DFT results

When Cd4HgS4Te in I-4m2 is calculated with Stillinger-Weber (force field), the elastic constant C44 is 36.44 GPa, the Poisson's ratio (Hill average) is 0.273, the longitudinal speed of sound in a polycrystal is 4.195 km/s, the transverse speed of sound in a polycrystal is 2.343 km/s and the elastic Debye temperature is 260.4 K.
When InGa4AlN6 in P3m1 is calculated with PET-OMAD-S (machine-learned potential), the elastic constant C44 is 76.08 GPa, the Poisson's ratio (Hill average) is 0.274, the Vickers hardness (empirical estimate) is 13.62 GPa, the longitudinal speed of sound in a polycrystal is 7.027 km/s, the transverse speed of sound in a polycrystal is 3.918 km/s and the elastic Debye temperature is 569.1 K.